Simulation summary

* Pb2SnSeTe2 [P3m1], (11-20) slab, 4.4 Å film: MS0 calculated bandgap 1.30 eV